With r2SCAN meta-GGA, we obtain for a single interstitial Ti atom in a-Al2O3 (charge state q = +3, electron chemical potential at midgap, average over the cells' most stable sites) (remark: not checked against measurements; a learned potential made the glass) a solution energy (against bulk Ti) of -1.45 eV and a solution energy (against a free Ti atom) of -6.09 eV. With r2SCAN meta-GGA, we obtain for a single interstitial Li atom in a-Ni60Nb40 (starting positions at the largest voids, after relaxation, mean over sites) (remark: not checked against measurements; a learned potential made the glass) a solution energy (against bulk Li) of 0.98 eV. Calculations on interstitial F in WSi2 (space group I4/mmm) (most stable site, F taken from F2 gas) with PBEsol on rescaled r²SCAN geometries (remark: not checked against measurements) yield a solution energy (without zero-point energy) of 2.92 eV and a solution energy (with zero-point energy from r2SCAN) of 2.97 eV. With DD-PBE0 on r²SCAN geometries, we obtain for a single interstitial Ni atom in a-HfSiO4 (charge state q = +2, electron chemical potential at midgap, average over the cells' most stable sites) (remark: not checked against measurements; a learned potential made the glass) a solution energy (against a free Ni atom) of -3.60 eV. Calculations on Sn at the Ta position (Sn_Ta) in tantalum disilicide (space group No. 180) (Δμi ≤ 0 and vacancy E_f ≥ 0 as the only bounds on the rich limits, no limits from other compounds) with r2SCAN meta-GGA (remark: not checked against measurements) yield a solution energy (Ta-rich, Sn from bulk Sn) of 5.82 eV and a solution energy (Si-rich, Sn from bulk Sn) of 4.44 eV. Calculations on I trapped at a vacancy in Mo (space group Im-3m) (I next to 14 Mo, including the vacancy's formation, I taken from HI with release of H2) with RPBE on rescaled r²SCAN geometries (remark: not checked against measurements) yield a solution energy (without zero-point energy) of 3.70 eV and a solution energy (with zero-point energy from r2SCAN) of 3.72 eV. With PBEsol on r²SCAN geometries, we obtain for Sb at the Ti position (Sb_Ti) in titanium monosilicide (space group No. 62) (Δμi ≤ 0 and vacancy E_f ≥ 0 as the only bounds on the rich limits, no limits from other compounds) (remark: not checked against measurements) a solution energy (Ti-rich, Sb from bulk Sb) of 4.90 eV and a solution energy (Si-rich, Sb from bulk Sb) of 3.19 eV. Calculations on a Fe interstitial defect (Fe_i) in titanium silicon carbide (space group No. 194) with PBEsol on r²SCAN geometries (remark: not checked against measurements) yield a solution energy (against bulk Fe) of 0.89 eV. Calculations on Co at the Nb position (Co_Nb) in niobium trialuminide (space group No. 139) with optB86b-vdW on r²SCAN geometries (remark: not checked against measurements) yield a solution energy (against bulk Co and bulk Nb) of 1.53 eV. With PBEsol on rescaled r²SCAN geometries, we obtain for N trapped at a vacancy of Ru in RuO2 (space group P42/mnm) (N next to 1 O, one O atom moved from its own site to a site of Ru, including the vacancy's formation, N taken from N2 gas, removed Ru referred to the pure element) (remark: not checked against measurements; run without spin, though r2SCAN would give the crystal moments) a solution energy (without zero-point energy) of 3.95 eV and a solution energy (with zero-point energy from r2SCAN) of 4.02 eV. Calculations on Co at the Si position (Co_Si) in ruthenium monosilicide (space group No. 221) with PBEsol on r²SCAN geometries (remark: not checked against measurements; a structure wasn't relaxed in its final electronic state; may not be converged with the cell's size) yield a solution energy (against bulk Co and bulk Si) of 1.47 eV. With r2SCAN meta-GGA, we obtain for a single interstitial Rh atom in a-SiBCN:H with 8% H (charge state 0, averaged over the lowest-energy site in each cell) (remark: not checked against measurements; the glass is a bond-switching model; the guest binds to a flaw of the glass in some cells; the glass settled further in some cells; charge or spin leaves the guest in some cells) a solution energy (against bulk Rh) of 0.47 eV and a solution energy (against a free Rh atom) of -4.94 eV. With optB86b-vdW on r²SCAN geometries, we obtain for an Os interstitial defect (Os_i) in zirconium diboride (space group No. 191) (remark: not checked against measurements; may not be converged with the cell's size; it pushes an atom of B off its site) a solution energy (against bulk Os) of 9.36 eV. Calculations on a Cl interstitial defect (Cl_i) in molybdenum mononitride (space group No. 62) (preferred site, Cl chemical potential from Cl2(g)) with PBEsol on rescaled r²SCAN geometries (remark: not checked against measurements; the defect's cell may have distorted, which slightly raises its energy; the small cell strains the interstitial, raising its energy) yield a solution energy (without zero-point energy) of 5.85 eV and a solution energy (with zero-point energy from r2SCAN) of 5.90 eV. Calculations on one H2O molecule in glassy CaMgSi2O6 (most favorable site in one cell, center to nearest glass atom 2.2 Å before insertion, shortest contact after insertion 1.43 Å for H–O) with r²SCAN+rVV10 (remark: not checked against measurements; a learned potential made the glass; for the intact gas, which may also react with the glass) yield a solution energy (from the free gas, negative if bound) of -1.07 eV and a zero-point correction to the solution energy of 0.11 eV. With RPBE on r²SCAN geometries, we obtain for Cu on Al's site in Mo3Al (space group Pm-3n) (remark: not checked against measurements) a solution energy (against bulk Cu and bulk Al) of 1.36 eV.